| formula | case | method | remark | E_initial w.r.t. isolated dangling bond (q = 0) + H2(g) + hole at the GaN VB edge [eV] |
|---|---|---|---|---|
| near-interface Ga dangling bond with three N back-bonds at SiO2/GaN(1-100) | 0.7 Å into the GaN from interface 2, total charge +1, reaction: Ga-H + H on an anion → bare Ga + H2 | HSE | one path at one site in one model; the reactants have a lower arrangement; not checked against measurements | -2.60 |